Calculations on Cd2Bi in Fmmm with r²SCAN yield a density of states within about 0.2 eV of the Fermi energy of 0.426 states/eV per atom and a Fermi velocity averaged over the Fermi surface of 10.07 10⁵ m/s.
With PBE, we obtain for tetragonal CdHgO2 in P4/mmm ((001) plane strained biaxially by +3%) a density of states within about 0.2 eV of the Fermi energy of 0.148 states/eV per atom, an E(ε) − E(0) of 6.773 meV/atom and a mean in-plane stress (negative in compression) of 2.610 GPa.
Calculations on vacancy-ordered double perovskite cesium hexachlorotungstate(IV) with PBEsol yield a density of states within about 0.2 eV of the Fermi energy of 1.271 states/eV per atom, a modulus of rigidity (Hill average) of 7.77 GPa, a Young's modulus E in the Hill approximation of 19.78 GPa, an elastic stiffness constant C11 of 21.94 GPa, an elastic stiffness constant C12 of 10.89 GPa and an elastic stiffness constant C44 of 9.75 GPa.
Calculations on trigonal WCrN2 in P-3m1 with PBEsol yield a density of states within about 0.2 eV of the Fermi energy of 0.686 states/eV per atom, a Fermi velocity averaged over the Fermi surface of 4.367 10⁵ m/s and a largest single-site spin moment (m_max) of 0.000 μB.
With LDA, we obtain for orthorhombic WMo in Cmmm a density of states within about 0.2 eV of the Fermi energy of 0.547 states/eV per atom and a Fermi velocity averaged over the Fermi surface of 7.903 10⁵ m/s.
With PBEsol, we obtain for orthorhombic NbOSe in Cmmm a density of states within about 0.2 eV of the Fermi energy of 0.525 states/eV per atom.
Calculations on hexagonal Co2PBr in P-6m2 ((0001) plane strained biaxially by -1.5%) with PBEsol (remark: doubtful) yield a density of states within about 0.2 eV of the Fermi energy of 0.458 states/eV per atom.
With LDA, we obtain for Au2InScF6 in Fm-3m a density of states within about 0.2 eV of the Fermi energy of 0.355 states/eV per atom.